{"formula": "reaction Hf(N(CH3)2)2(NH)* → Hf(N(CH3)2)(NH)* + N(CH3)2* on Hf/N-terminated HfN(100)", "xc": "rev-vdW-DF2", "remark": "this method missed its lab check; the program warned about an electronic state", "forward barrier E_a,fwd, referenced to the adsorbed reactant [eV]": 1.45}
{"formula": "Ga,F-codoped polar orthorhombic Hf0.5Zr0.5O2 (Pca2₁) with Ga on 6.25% of cation sites and F on 3.12% of anion sites", "case": "stress-free cell, one SQS of composition Hf15Zr15Ga2O62F2, uniform +P to -P reversal, polar ↔ spacer layers", "xc": "r2SCAN+rVV10", "remark": "not checked against measurements", "end-point energy difference of the switching path (final minus initial) at fixed dopant arrangement [meV per formula unit]": 34.8, "P_sp (half the switching charge along c) [μC/cm²]": 46.9}
{"formula": "wurtzite GaN alloyed with Mg and Ta at 25% and 12.5% of the cation sites, respectively", "case": "zero stress, single Ga30Mg12Ta6N48 SQS, monodomain state", "xc": "r2SCAN+rVV10", "remark": "this method missed its lab check", "piezoelectric tensor component d33 [pm/V]": 7.0, "piezoelectric tensor component d31 [pm/V]": -2.8, "piezoelectric tensor component d15 [pm/V]": -3.3, "d33,f of a substrate-clamped film along the c axis [pm/V]": 4.80}
{"formula": "N on O's site in amorphous Ga-Zn oxide (Ga:Zn = 1:1)", "case": "at an O site originally bonded to Ga at 1.84 Å, Ga at 1.89 Å, Zn at 1.91 Å, Fermi level at the conduction band minimum, against ½N2 and ½O2", "xc": "HSE06", "remark": "a learned potential made the glass; not checked against measurements, and a related check on crystals missed; a single hole may be bound too weakly; one site in one model", "energy of formation for charge state 0 [eV]": 4.29}
{"formula": "gaseous RhH(SiH2Cl)Cl(CO)3", "xc": "ωB97X-D3(BJ)", "dipole moment μ [D]": 4.24}
{"formula": "nitrogen–rhenium neutral-atom pair in isolation", "case": "lowest electronic state found, unrestricted calculation", "xc": "scalar-relativistic PBE0", "remark": "unlike r2SCAN's", "number of unpaired electrons (n_α − n_β) at r = 1.3 Å": 2, "number of unpaired electrons (n_α − n_β) at r = 1.4 Å": 2, "number of unpaired electrons (n_α − n_β) at r = 1.5 Å": 2}
{"formula": "oxygen vacancy near the interface between nitrided SiO2 and the polar faces of 4H-SiC", "case": "SiO2/Si-face 4H-SiC(0001) after nitridation, within the amorphous SiO2 layer 3.9 Å from interface 1, bonded neighbors of the site: 2 Si", "xc": "HSE06", "remark": "one site in one model; a metastable level; not converged with the cell's size; this method missed its lab check", "defect level (+2/+1) above E_V of 4H-SiC [eV]": 0.98, "+2/+1 transition level below the CBM of 4H-SiC [eV]": 2.16, "defect level (+2/+1) above E_V of a-SiO2 [eV]": 3.50, "E_CBM(a-SiO2) − ε(+2/+1) [eV]": 3.97}
{"formula": "zincite (zinc oxide)", "case": "vacancy–F defect pair (V_Zn–F_O), charge +1, spin 1, about Cs symmetry, nucleus: O with 3 Zn at 1.90 Å, 3.43 Å from the atom with the most spin", "xc": "HSE06", "¹⁷O isotropic hyperfine coupling constant [MHz]": -5.59, "electron–nuclear dipolar coupling constant T for ¹⁷O (A∥ = A_iso + 2T) [MHz]": -4.47, "¹⁷O quadrupole coupling constant [MHz]": 2.39, "quadrupole asymmetry parameter": 0.03, "∫(ρ↑ − ρ↓) dV over the atom's Voronoi cell [electrons]": 0.060, "PAW-sphere s spin population of the atom [electrons]": 0.002}
{"formula": "amorphous phase of In-Ga-Zn-O with 2:2:1 cation stoichiometry", "case": "O atom (of a hydroxyl; neighbours In at 2.12 Å (which has 6 O), In at 2.25 Å (4 O), In at 2.43 Å (6 O); H at 0.969 Å; 0.97 Å from the defect) at interstitial H (charge -1; as a hydroxyl; nearest metals Ga at 2.7 Å, In at 2.7 Å, In at 2.8 Å, In at 2.9 Å and In at 3.1 Å)", "xc": "HSE06 on r2SCAN geometries", "remark": "such values missed their lab check; a learned potential made the glass; metals trap two of the electrons, and in HSE06 such forms are almost never as stable as charge +1", "nuclear quadrupole coupling constant C_Q of ¹⁷O [MHz]": -6.20, "η (EFG)": 0.33}
{"formula": "amorphous InGaZnO4 (cooled at 3 K/ps)", "case": "O atom (bonded to 1 Ga and 3 Zn; 3.59 Å from the defect) at interstitial H (charge -1; as H on metal; nearest metals Ga at 1.6 Å, Zn at 2.0 Å, Ga at 2.7 Å, Ga at 2.8 Å and Zn at 3.0 Å)", "xc": "LAK on r2SCAN geometries", "remark": "such values missed their lab check; a learned potential made the glass; usually not the lowest form at this charge", "nuclear quadrupole coupling constant C_Q of ¹⁷O [MHz]": 3.11}
{"formula": "clean W(110) surface", "case": "inhibitor layer of trichloro(propyl)silane (bound by Si(nPr)Cl3 → SiC3H7* + 3 Cl*), 1.48 nm² supercell, coverage of 0.7 molecules/nm²", "xc": "r2SCAN+rVV10", "vdW surface coverage fraction": 0.37, "diameter of the largest opening between the molecules [Å]": 5.5, "mean height of the topmost atoms of the molecules above the surface [Å]": 5.3}
{"formula": "carbon on oxygen's site with extra fluorine near the interface of amorphous SiO2 on amorphous InGaZnO4, model 2", "case": "a-InGaZnO4 side of interface 1, d = 4.0 Å", "xc": "HSE06", "remark": "one site in one model; includes a wider rearrangement of the stack; not checked against measurements", "binding energy E_b referenced to an isolated F atom, positive for a bound state, with the defect charge unchanged at +1 [eV]": 6.24}
{"formula": "O_i in a-In-Ga-Zn-O (In:Ga:Zn = 2:3:1)", "case": "where, in charge state 0, a peroxide bond joins an O with 1.93 and 1.96 Å bonds to Ga and an O with 2.00 and 2.07 Å bonds to Ga, E_F at the conduction band bottom, referenced to half the energy of O2", "xc": "DD-PBE0", "remark": "a learned potential made the glass; not checked against measurements, and a related check on crystals missed; one site in one model", "energy of formation for charge state 0 [eV]": 1.02}
{"formula": "Ru", "sg": "P63/mmc", "case": "(30-34) surface, unreconstructed, terrace ending in a close pair of planes, vicinal to (10-11), lowest-energy edge termination in PBEsol, whose least coordinated atom is Ru with 7 neighbours", "xc": "r2SCAN+rVV10 on rescaled PBEsol geometries", "remark": "not checked against measurements", "surface energy [J/m²]": 3.63}
{"formula": "amorphous phase of In-Ga-Zn-O with 1:3:2 cation stoichiometry", "case": "O atom (bonded to 2 Ga and 2 Zn; 3.97 Å from the defect) at an O vacancy holding one H (charge +1; as H on metal; the missing O was bonded to 1 In, 1 Ga and 2 Zn; nearest metals Ga at 1.7 Å, Zn at 2.1 Å, Zn at 2.3 Å, In at 2.8 Å and Ga at 3.5 Å)", "xc": "LAK on r2SCAN geometries", "remark": "such values missed their lab check; a learned potential made the glass", "nuclear quadrupole coupling constant C_Q of ¹⁷O [MHz]": 1.33}
{"formula": "self-trapped hole center in the peroxide configuration (q = +2) in amorphous In-Ga-Zn oxide (2:1:1 cation ratio)", "case": "Fermi level at the conduction band minimum, against the perfect film", "xc": "r2SCAN", "remark": "a learned potential made the glass; not checked against measurements, and a related check on crystals missed", "standard deviation over sites at the top of the valence band of the formation energy (charge +2) [eV]": 0.30}
{"formula": "the gas-phase reaction BCl2(NMe2) → BCl2 + NMe2", "xc": "a collision-limit estimate on ωB97M(2)//PBE0-D3(BJ)", "remark": "not checked against measurements", "upper bound on log10(k∞/s⁻¹) at 200 °C": -38.6, "upper bound on log10(k∞/s⁻¹) at 300 °C": -28.4, "upper bound on log10(k∞/s⁻¹) at 400 °C": -21.3}
{"formula": "atomic O adsorbed on Si-terminated tetragonal MoSi2(112) precovered with 12.1 O per nm²", "case": "slab area 1.24 × 10⁻¹⁴ cm² per cell", "xc": "RPBE//rev-vdW-DF2", "remark": "the same calculation in rev-vdW-DF2 missed its lab check on clean surfaces; the surface itself rearranges; the layer rearranges into a higher form than its reference, and a lower one may exist; the layer has a lower arrangement that the search missed; may include a further rebuilding of the surface", "formation energy relative to H2O(g) and H2(g) [eV]": -0.31, "ΔE_ads relative to the clean surface (positive = weaker adsorption) [eV]": 0.15}
{"formula": "OH-terminated α-cristobalite SiO2(101), 4.9 single SiOH/nm²", "case": "reaction O-MoCl4* + Si2H6 → O-MoHCl3* + SiH2(SiH3)Cl (ligand swap with a co-reactant; following O-H* + MoCl5 → O-MoCl4* + HCl; the grafted Mo is bonded to one O of the surface), slab model with a 1.63 nm² lateral cell", "xc": "transition-state theory on HSE06-D3(BJ)//r2SCAN+rVV10 with a CCSD(T) cluster correction", "remark": "not checked against measurements", "log₁₀ of the first-order rate constant for reaction from the adsorbed state, in s⁻¹, at 300 °C": 5.0, "log₁₀ of the first-order rate constant for reaction from the adsorbed state, in s⁻¹, at 400 °C": 5.9}
{"formula": "gas-phase reaction Zn(OMe)2 + H2S → Zn(OMe)(SH) + MeOH", "xc": "CCSD(T)//PBE0-D3(BJ)", "remark": "not checked against measurements; the reactants first form a complex; the barrier from the reactants' complex may be much higher", "enthalpy of activation at 298 K (one step, relative to separated reactants) [kJ mol⁻¹]": -20.9}
{"formula": "substitutional fluorine impurity (F_O) in an amorphous oxide of In and Zn in the atomic ratio 2:1", "case": "at an O site originally bonded to Zn at 1.87 Å, In at 2.04 Å, Zn at 2.05 Å, Fermi level at the conduction band minimum, against ½F2 and ½O2", "xc": "HSE06 (relaxed in HSE06)", "remark": "a learned potential made the glass; not checked against measurements; one site in one model", "energy of formation for charge state +1 [eV]": -1.53}
{"formula": "Si(100)-(2×1)-H phase with all dimers doubly occupied as H–Si–Si–H", "case": "band of the Si-H stretch of SiH bonded to three Si (4 modes per cell) at the reacting site after the step Si-H* + MoCl5 → Si-MoCl4* + HCl, computational cell 1.2 nm² in area", "xc": "PBEsol", "remark": "not checked against measurements; the product may have lower forms", "IR intensity per cell with the field normal to the surface [km/mol]": 15}
{"formula": "free-standing (110) slab of monoclinic (P21/c) HfO2 with 8 cation layers", "case": "each surface carrying 3 added NH3 per 38 Å²", "xc": "PBEsol on r2SCAN+rVV10 geometries", "remark": "not checked against measurements; some molecules are loosely bound and turn easily; sensitive to the arrangement of H", "absolute value of the vacuum-level discontinuity across the film [eV]": 0.01}
{"formula": "silyl-transfer reaction ZrF4 + SiH4 → Zr(SiH3)F3 + HF in the gas phase", "xc": "transition-state theory with Eckart tunneling on PW6B95-D3(BJ)//ωB97X-D3(BJ)", "remark": "not checked against measurements", "log10 k_HPL at 100 °C (k in cm³/molecule/s)": -40.5, "log10 k_HPL at 200 °C (k in cm³/molecule/s)": -34.4, "log10 k_HPL at 300 °C (k in cm³/molecule/s)": -30.5, "log10 k_HPL at 400 °C (k in cm³/molecule/s)": -27.6}
{"formula": "boron nitride (BN)", "sg": "F-43m, cubic", "case": "Ga-on-B substitution, neutral charge state", "xc": "HSE06", "interatomic separation r(Ga-N) for the 4 N atoms closest to Ga [Å]": 1.78, "stretching force constant between gallium and each of its 4 nearest nitrogen atoms [eV/Å²]": 23.1}
{"formula": "zircon-type ZrSiO4", "case": "H–H defect pair (H_i–H_i), lowest-energy structure taken separately for each charge", "xc": "HSE06", "remark": "the pair may not be bound; not checked against measurements", "lowest eigenvalue of the elastic dipole tensor in charge state +2, with the Fermi level at the VBM (positive for lattice expansion) [eV]": 3.8, "second-largest principal value of the elastic dipole tensor P_ij at q = +2 with the Fermi level at the valence band edge (positive sign for expansion) [eV]": 6.2, "P_max(q = +2, E_F = E_VBM), largest eigenvalue of the elastic dipole tensor (positive = expansion) [eV]": 7.4}
{"formula": "the aqueous oxidation of the Si-Si bond of SiF2-Si on an edge of a ten-atom cage cut from silicon and capped with H, as on a (100) face (a cluster model of silicon) by H2O2", "case": "3 further explicit waters, etchant at 1 mol/L, multistep oxidation", "xc": "LC-ωPBE-D3(BJ)/SMD//B3LYP-D4", "remark": "this method missed its lab check; the change with temperature is unreliable", "log10 of the per-bond transition state theory rate in s⁻¹ at 80 °C in 1 M etchant": 0.1}
{"formula": "F⁻-induced Ge-Ge bond breaking in GeH(GeH3)F-GeH3 (a germanium cluster model) in water", "case": "plus 3 explicit H2O, etchant conc. 1 M, proceeding associatively", "xc": "PBE0-D3(BJ)/SMD//B3LYP-D4", "remark": "this method missed its lab check; in ωB97M-V/SMD it lies below a neighboring minimum, so is no barrier from that side", "Gibbs energy of the second transition state relative to the separated reactants (Ge-O forms and Ge-Ge breaks, 25 °C) [kJ/mol]": 127.1}
{"formula": "alpha-Al2O3", "sg": "R-3c", "case": "C on O's site next to interstitial H, charge -1, C1 symmetry, local vibrational mode: the 4th highest of 4, an asymmetric Al-C-Al stretch", "xc": "r2SCAN", "remark": "may lie within the host's longitudinal optical band", "proportion of the vibrational mode's kinetic energy localised on the carbon of the defect": 0.54, "proportion of the vibrational mode's kinetic energy localised on the hydrogen of the defect": 0.12, "mode kinetic energy fraction on Al at 1.89 Å from the defect's H": 0.05, "inclination to the c axis of the motion of the carbon atom in the defect [°]": 69}
{"formula": "O adsorption on bare β-Mo2N(001)", "case": "adsorbate density 0.69 nm^-2", "xc": "RPBE", "remark": "the surface is metastable, as it has a lower form", "shortest bond length between an O atom of the adsorbate and an Mo atom of the surface [Å]": 2.00}
{"formula": "gaseous TeCl(NEt2)", "xc": "PBE0-D3(BJ)", "d_Te-Cl (central atom-ligand bond) [Å]": 2.388, "d_Te-N (central atom-ligand bond) [Å]": 1.965, "IAO net atomic charge on the central tellurium atom [e]": 0.58, "Bader charge of the central Te atom [e]": 0.89}
{"formula": "Zr on Mo's site beside an adatom of H in free-standing monolayer 2H-MoS2", "xc": "r2SCAN+rVV10", "remark": "the same atoms are lower as another defect; not checked against measurements", "binding energy (positive means attraction) for neutral defects [eV]": 1.44}